Calculations on substitutional Co on the Al site in 2H-silver aluminate (1-in-8 replacement) with OFR2 (remark: doubtful: it includes the strain energy of another functional's geometry) yield a substitution energy E_sub of 4.3 eV.

Calculations on substitutional Al on the Nb site in 2H-niobium diselenide (space group P63/mmc) (1-in-8 replacement) with HSE06+D3(BJ) (remark: doubtful: it includes the strain energy of another functional's geometry) yield a substitution energy E_sub of 2.0 eV.

Calculations on substitutional Ti on the Hf site in Ga6MoHf (space group P4/mmm) (1-in-4 replacement) with PET-OMat-S (machine-learned potential) yield a substitution energy E_sub of 0.0 eV.

Calculations on substitutional Cu on the S site (site 1 of 3) in ZrS3 (zirconium trisulfide) (space group P21/m) (1-in-24 replacement) with rVV10 yield a substitution energy E_sub of 1.3 eV.

Calculations on substitutional Fe on the Mn site in phi-Al10Mn3 (1-in-6 replacement) with r2SCAN meta-GGA yield a substitution energy E_sub of 0.0 eV.

Calculations on substitutional Pb on the Ir site in Ir3Ca5O12 (space group P-62m) (1-in-6 replacement) with DFT (PBEsol) yield a substitution energy E_sub of 0.2 eV.

With HSE06 hybrid DFT, we obtain for substitutional Y on the Hf site in ordered Hf0.5Zr0.5Zn2 (space group F-43m) (1-in-4 replacement) a substitution energy E_sub of -0.2 eV.

With r2SCAN meta-GGA, we obtain for substitutional Sr on the Rb site in AgRbC2 (space group P4/mmm) (1-in-8 replacement) a substitution energy E_sub of -0.6 eV.

Calculations on substitutional Bi on the Mg site (site 3 of 3) in Cd3Mg3S5Se (space group Pm) (1-in-6 replacement) with HSE06 hybrid DFT (remark: doubtful: it includes the strain energy of another functional's geometry) yield a substitution energy E_sub of 4.3 eV.

With r2SCAN meta-GGA, we obtain for substitutional Li on the Al site in AgAlTe2 (silver aluminum telluride) (space group I-42d) (1-in-8 replacement) a substitution energy E_sub of 0.9 eV.

Calculations on substitutional N on the C site (3-fold site) in ZnC4H4O4 (space group C2) (1-in-16 replacement) with DFT-LDA (remark: doubtful: it includes the strain energy of another functional's geometry) yield a substitution energy E_sub of 3.1 eV.

Calculations on Sn substituting for Zr in Zr3O (space group R-3c) (1 in 24) with r2SCAN meta-GGA yield a substitution energy E_sub of 0.6 eV.